r²SCAN run on In₃Ag₂Au₃Pd₄(010) (Imm2), d_slab = 12.6 Å (remark: doubtful) finished: mean density of states in a window of roughly ±0.2 eV centred on EF = 0.417 states/eV per atom
optB88-vdW run on ReMoS₄ (Cm), freestanding sheet, 1 layer thick finished: mean density of states in a window of roughly ±0.2 eV centred on EF = 0.558 states/eV per atom
r²SCAN run on C54-TiSi₂ finished: mean density of states in a window of roughly ±0.2 eV centred on EF = 0.339 states/eV per atom
r²SCAN run on ordered Mo₀.₅W₀.₅N(112̄0) (P6̄m2), d_slab = 5.7 Å finished: mean density of states in a window of roughly ±0.2 eV centred on EF = 0.322 states/eV per atom
GGA-PBEsol run on CuNiCo (I4mm) finished: mean density of states in a window of roughly ±0.2 eV centred on EF = 0.907 states/eV per atom, avg. Fermi velocity vF = 3.111 10⁵ m/s, spin polarisation in the vicinity of the Fermi level = -64.54 %, largest single-site spin moment (m_max) = 1.680 μB
LDA run on CuNi, (112̄0) thin film, parent-cubic {110} orientation, thickness of about 7 Å, with replacement of the outermost copper by platinum finished: mean density of states in a window of roughly ±0.2 eV centred on EF = 1.352 states/eV per atom, spin polarisation in the vicinity of the Fermi level = -66.05 %, largest single-site spin moment (m_max) = 0.729 μB
GGA-PBE run on fcc Zr finished: mean density of states in a window of roughly ±0.2 eV centred on EF = 1.519 states/eV per atom, avg. Fermi velocity vF = 4.773 10⁵ m/s
GGA-PBEsol run on ordered In₀.₅Ga₀.₅P₀.₅Sb₀.₅ (P3m1) finished: mean density of states in a window of roughly ±0.2 eV centred on EF = 0.175 states/eV per atom
LDA run on InTe-II(001), d_slab = 12.6 Å finished: mean density of states in a window of roughly ±0.2 eV centred on EF = 0.433 states/eV per atom
WC run on rock-salt LuS(110) (Fm3̄m), d_slab = 11.3 Å (remark: doubtful) finished: mean density of states in a window of roughly ±0.2 eV centred on EF = 0.407 states/eV per atom
optB88-vdW run on C54 TiGe₂(001) (Fddd), d_slab = 6.5 Å finished: mean density of states in a window of roughly ±0.2 eV centred on EF = 1.065 states/eV per atom
optB88-vdW run on CdSnPAs (R3m) finished: mean density of states in a window of roughly ±0.2 eV centred on EF = 0.256 states/eV per atom, avg. Fermi velocity vF = 3.515 10⁵ m/s
PBE+D3(BJ) run on NbSnS2Se2 (Pm), sheet, 2 layers finished: mean density of states in a window of roughly ±0.2 eV centred on EF = 0.396 states/eV per atom
GGA-PBE run on PdIrGe(100) (P4/nmm), d_slab = 7.8 Å finished: mean density of states in a window of roughly ±0.2 eV centred on EF = 0.692 states/eV per atom
r2SCAN+rVV10 run on CrTiC₂(112̄0) (R3̄m), d_slab = 5.9 Å finished: mean density of states in a window of roughly ±0.2 eV centred on EF = 0.720 states/eV per atom
GGA-PBE run on CuAuHf₄(100) (C2/m), d_slab = 22.9 Å finished: mean density of states in a window of roughly ±0.2 eV centred on EF = 1.031 states/eV per atom